Compound	Case	Method	Remark	Activation energy of the vacancy hop relative to Ti's own (barrier difference less binding) [eV]
Hf atom occupying an Ti site in amorphous Ru$_{50}$Ti$_{50}$	site average	r2SCAN	this method missed its lab check; a learned potential made the glass; some hops don't start from their lowest state; only 1 site gave a value; sites were chosen for an easy hop of the host's atom	-0.47
Pd atom occupying an Ti site in amorphous Ru$_{50}$Ti$_{50}$	site average	RPBE on r2SCAN geometries	the same calculation in r2SCAN missed its lab check; a learned potential made the glass; only 1 site gave a value; sites were chosen for an easy hop of the host's atom	-0.11
Ag atom occupying an Ti site in amorphous Ti$_{42}$Si$_{8}$N$_{50}$	site average	RPBE on r2SCAN geometries	not checked against measurements; a learned potential made the glass; other atoms move most in some hops; only 2 sites gave a value; sites were chosen for an easy hop of the host's atom	-0.44